First-principles data

anatase (TiO₂), substitutional zinc impurity at the titanium site, defect charge -1, electron spin 1/2, point symmetry close to C_2v | DD-PBE0 on HSE06 geometries (remark: this charge is never the stable one) | total spin-up minus spin-down population of the O atoms 1.05 electrons | total spin-up minus spin-down population of the Ti atoms -0.06 electrons | total spin-up minus spin-down population of the Zn atoms 0.00 electrons
wurtzite ZnO (space group P63mc), S on O's site next to a vacancy of O, charge +1, spin 1/2, about Cs symmetry | PBEsol on HSE06 geometries (remark: this charge is never the stable one) | total spin-up minus spin-down population of the O atoms 0.38 electrons | total spin-up minus spin-down population of the S atoms 0.04 electrons | total spin-up minus spin-down population of the Zn atoms 0.57 electrons
antiferrodistortive SrTiO₃, substitutional platinum impurity at the titanium site, defect charge -1, electron spin 1/2, point symmetry ~C1 | PBEsol on HSE06 geometries (remark: some of the distortion may be the host's own) | total spin-up minus spin-down population of the O atoms 0.30 electrons | total spin-up minus spin-down population of the Pt atoms 0.49 electrons | total spin-up minus spin-down population of the Sr atoms 0.00 electrons | total spin-up minus spin-down population of the Ti atoms 0.21 electrons